DFT results

Calculations on Li2PtO3 [C2/m] with SevenNet-0+D3(BJ) (machine-learned potential) yield a ΔEf of -1.41 eV per atom.

With mTASK, we obtain for a neutral Te-on-Sb antisite defect (next to 2 Se and 4 Te) in a sheet of Sb2SeTe2 (20-atom simulation cell) (remark: doubtful) a work function of 4.34 eV.

With r2SCAN, we obtain for an As-for-Se substitution in Mg2CdZnSe4 [I-42m] (substitution level 1/16) (remark: doubtful) a substitution energy of 2.69 eV.

Calculations on the neutral O interstitial in LaFe3Ge2 [P63/mmc] (pure-element reservoirs, 36-atom supercell) with r2SCAN+rVV10 (remark: doubtful: the cell's symmetry or starting geometry may have kept it from a lower structure) yield a ΔEf of -3.55 eV.

Calculations on a Zn-for-In substitution (4-fold site) in CaIn5O8 [F-43m] (substitution level 1/20) with LDA (remark: doubtful: the k-mesh, or the interpolation on it, may be too coarse) yield a density of states within about 0.4 eV of the Fermi energy of 0.082 states/eV per atom.

Calculations on a neutral C-on-N antisite defect in a sheet of CuC4N2H4Cl2 (26-atom simulation cell) with PBEsol yield a M_tot per cell of 1 μB and a largest local spin magnetic moment μ_spin of 0.516 μB.

Calculations on InGaAl3As5(010) [Cm] (8.1 Å thick film) with r2SCAN yield an electron affinity (EA) of 3.99 eV.

With HSE06, we obtain for RhZnSn [F-43m] (remark: doubtful: it includes the strain energy of another functional's geometry) a ΔEf of -0.43 eV per atom.

With r2SCAN, we obtain for a neutral Sn vacancy in ZrSn2O6 [P-31m] (27-atom cell) an average outward relaxation of the first-neighbor shell around the defect of -0.013 Å and a maximum displacement of a host atom from its unrelaxed position of 0.222 Å.

With rVV10, we obtain for Mg2SeBr2 [C2/m] a GH of 15.72 GPa, a VRH Young's modulus of 40.02 GPa and a ν_VRH of 0.273.

Calculations on Sc4Ga2O [I4/mmm] with SOGGA (remark: doubtful: it includes the strain energy of another functional's geometry) yield a ΔEf of -1.26 eV per atom.

With PBEsol, we obtain for Ti2TaCo [P4/mmm] a density of states within about 0.4 eV of the Fermi energy of 0.982 states/eV per atom.